B3LYP-D4/C-PCM with no outer waters gives aqueous [Ru(C2H4NO2)(H2O)4]²⁺ (octahedral, doublet, ligand bound by 1 O on N and 1 carbonyl O, protonated at amide N; ligand, in any protonation state: acetohydroxamate) a bond length from Ru to the ligand's O on N of 1.930 Å, a bond length from Ru to the ligand's carbonyl O of 2.041 Å, a distance from Ru to the nearest coordinated water oxygen of 2.058 Å and a max. ruthenium–water bond length r(Ru–Ow) of 2.122 Å.